Ca6InGa2 (space group Immm) was studied in r2SCAN, where its volume per atom equals 31.4 Å³ per atom.
rhombohedral RbCo2SbBr8 (space group R-3, rhombohedral) was studied in HSE06, where its calculated electronic band gap equals 3.26 eV.
Within r2SCAN, monoclinic SrAl4O7 (space group C2/c, monoclinic) is found to have a C11 of 184 GPa, a C12 of 71.9 GPa, a C13 of 73.4 GPa, a C22 of 203 GPa, a C23 of 64.4 GPa and a C33 of 218 GPa.
Within r²SCAN+U, cubic K4SrNp3O12 (space group Im-3m, cubic) is found to have a nearest-neighbour Np–O distance of 1.91 Å, a nearest-neighbour Sr–O distance of 2.41 Å and a nearest-neighbour K–O distance of 3.05 Å.
Within r²SCAN+U, triclinic Mn3TiO6 (space group P1, triclinic) is found to have an avg. Bader charge (Mn) of 1.74 e, an avg. Bader charge (Ti) of 2.37 e and an avg. Bader charge (O) of -1.26 e.
Within HSE06, CsRbTcI6 (space group P312) is found to have a calculated lowest direct bandgap of 2.20 eV.
Within r2SCAN, CoRuP (space group Pnma) is found to have a shear modulus of elasticity of 113 GPa, a Young's modulus of 296 GPa, a ν of 0.31, a density of 9.11 g/cm³, a B of 254 GPa and an A^U of 0.09.
triclinic SrMgFe(PO4)2 (space group P-1, triclinic) was studied in r²SCAN+U, where its C24 equals -2.4 GPa, its C25 equals 5.1 GPa, its C26 equals 8.3 GPa, its C34 equals 5.5 GPa, its C35 equals 14.9 GPa and its C36 equals 3.2 GPa.
monoclinic Ag2Pd3Te8 (space group C2/m, monoclinic) was studied in HSE06, where its calculated electronic band gap equals 0.00 eV.
Within r2SCAN, Mn4Co4GeSi3 (space group Pm) is found to have an E_form of -0.40 eV atom⁻¹.
monoclinic C15H12N2O2S (space group P2_1, monoclinic) was studied in HSE06, where its calculated lowest direct bandgap equals 3.76 eV and its calculated band gap including spin-orbit coupling equals 3.70 eV.
Within HSE06, monoclinic LuMnF7 (space group P2_1/m, monoclinic) is found to have a calculated electronic band gap of 4.73 eV.
Within r2SCAN, tetragonal NbMnGa2 (space group P4/mmm, tetragonal) is found to have a 4d-projected electron count per Nb site in the occupied bands of 4.6, a centroid of the occupied Nb 4d PDOS (E_F = 0) of -2.54 eV, a 3d-projected electron count per Mn site in the occupied bands of 5.6, a centroid of the occupied Mn 3d PDOS (E_F = 0) of -2.81 eV, a 4s-projected electron count per Ga site in the occupied bands of 1.0 and a centroid of the occupied Ga 4s PDOS (E_F = 0) of -7.40 eV.
Within r2SCAN, tetragonal MgTa2Pd9 (space group P4/mmm, tetragonal) is found to have a plasma energy of 2.18 eV, a root mean square (RMS) electron velocity on the Fermi surface of 3.82 ×10⁵ m/s, a product of resistivity and mean free path of 47.7 ×10⁻¹⁶ Ω m², a lowest plasma frequency ω_p of 1.78 eV, a ħω_p (max) of 2.36 eV and a ρ × λ (best axis) of 41.1 ×10⁻¹⁶ Ω m².
Within r2SCAN, orthorhombic NiIn3 (space group Cmcm, orthorhombic) is found to have a wavelength of the reflectance dip of 480 nm and a reflectivity at the dip wavelength of 65 %.
Within r2SCAN, HfTiO4 (space group P2/c) is found to have a C11 of 467 GPa, a C12 of 129 GPa, a C13 of 157 GPa, a C22 of 202 GPa, a C23 of 150 GPa and a C33 of 458 GPa.